First-principles data

Compound  Symmetry  Case  experimental value  Functional  Result
MoAu₂Pd₂Te₅  P1  -  -  r2SCAN+rVV10  density 9.57 g/cm³; energy above competing phases 51 meV/atom; cohesive energy 3.72 eV/atom; states at Fermi level 0.27 per eV per atom
FeF4  I41/amd  -  -  r2SCAN+U  density 3.15 g/cm³; energy above competing phases 4 meV/atom
TiCrCa₂O₆  P2₁/c  -  -  r2SCAN+U  density 4.23 g/cm³; energy above competing phases 25 meV/atom
HfCa₄As₄  Cc  -  -  r2SCAN meta-GGA  density 4.42 g/cm³; energy above competing phases 86 meV/atom; cohesive energy 4.19 eV/atom
Ta3O4N  C2/m  -  -  r2SCAN meta-GGA  density 10.57 g/cm³; energy above competing phases 346 meV/atom; cohesive energy 7.18 eV/atom; states at Fermi level 0.18 per eV per atom
GeSe  P21/m  -  GeSe (orthorhombic, Pnma): density 5.6 g/cm³ (298 K)  optB86b-vdW  density 5.35 g/cm³; energy above competing phases 20 meV/atom
Zn₂GeO₃  P2₁/c  -  -  r2SCAN meta-GGA  density 5.17 g/cm³; energy above competing phases 52 meV/atom; cohesive energy 4.07 eV/atom
Cu₄TiAs₂P₂  P-3m1  -  -  r2SCAN+rVV10  density 6.16 g/cm³; energy above competing phases -3 meV/atom; cohesive energy 4.19 eV/atom; states at Fermi level 0.24 per eV per atom
SnNiLa₂S₆  P-1  -  -  r2SCAN+rVV10  density 5.23 g/cm³; energy above competing phases 46 meV/atom; cohesive energy 5.04 eV/atom
NbAlMg₂O₆  Pna2₁  -  -  r2SCAN meta-GGA  density 4.12 g/cm³; energy above competing phases 31 meV/atom; cohesive energy 6.11 eV/atom
CrNb3Se8  R3m  -  -  r2SCAN+rVV10  density 6.06 g/cm³; cohesive energy 4.70 eV/atom; states at Fermi level 0.129 per eV per atom
beta-gallium oxide  C2/m  -  density 5.88 g/cm³ (beta), cohesive energy 4.94 eV per atom (heats of formation)  r2SCAN meta-GGA  density 5.93 g/cm³; cohesive energy 4.93 eV/atom
K2Nb3SbO11  R-3c  -  -  r2SCAN meta-GGA  density 5.18 g/cm³; energy above competing phases -22 meV/atom; cohesive energy 5.79 eV/atom
Sr₂RbAsI₂  P6₃/mmc  -  -  r2SCAN meta-GGA  density 4.10 g/cm³; energy above competing phases 22 meV/atom; cohesive energy 3.31 eV/atom
MoZrN₂  Pnma  -  -  r2SCAN meta-GGA  density 8.11 g/cm³; energy above competing phases -34 meV/atom; cohesive energy 6.51 eV/atom; states at Fermi level 0.29 per eV per atom
Mn₆WNb  P3m1  -  -  r2SCAN meta-GGA  density 8.98 g/cm³; energy above competing phases 74 meV/atom; cohesive energy 4.17 eV/atom; states at Fermi level 0.71 per eV per atom
CuAlS2  P-4m2  no spin  CuAlS2 (chalcopyrite, I-42d): density 3.47 g/cm³  r2SCAN+rVV10  density 3.54 g/cm³; cohesive energy 4.46 eV/atom
PtBi₂O₆  P2₁2₁2₁  non-spin-polarized  -  r2SCAN+rVV10  density 9.47 g/cm³; cohesive energy 4.16 eV/atom; states at Fermi level 0.027 per eV per atom
Pd₃Ge₂O₅  P2/c  -  -  r2SCAN meta-GGA  density 8.12 g/cm³; energy above competing phases 81 meV/atom; cohesive energy 4.55 eV/atom; states at Fermi level 0.33 per eV per atom
Ni₂BaSiO₆  P2₁/m  -  -  r2SCAN+U  density 4.84 g/cm³; energy above competing phases 53 meV/atom
Ir₃Cr₂Ti  P2/c  -  -  r2SCAN meta-GGA  density 14.35 g/cm³; energy above competing phases 38 meV/atom; cohesive energy 5.99 eV/atom; states at Fermi level 0.69 per eV per atom
BeB₁₀CAs₂  Cm  -  -  r2SCAN+rVV10  density 3.58 g/cm³; energy above competing phases 151 meV/atom; cohesive energy 5.83 eV/atom
Th2COTe  I-4m2  -  -  r2SCAN meta-GGA  density 9.16 g/cm³; energy above competing phases -46 meV/atom; cohesive energy 6.96 eV/atom
GaCu₂S₃  Cc  -  -  r2SCAN meta-GGA  density 4.46 g/cm³; energy above competing phases -4 meV/atom; cohesive energy 3.83 eV/atom; states at Fermi level 0.50 per eV per atom